Calculated properties

Within r2SCAN+rVV10, tris(acetylacetonato)rhodium adsorbed on bare Ru(0001) surface (1.57 nm² cell) (remark: crowded by its periodic images; the adsorbed molecule has a nearly broken bond) is found to have a minimum Rh(molecule)–Ru(surface) distance of 2.57 Å, a minimum O(molecule)–Ru(surface) distance of 2.07 Å, a minimum C(molecule)–Ru(surface) distance of 2.21 Å, a maximum Rh-O bond elongation upon adsorption of 109 % and a net QTAIM (Bader) charge of the adsorbed species of -1.23 e.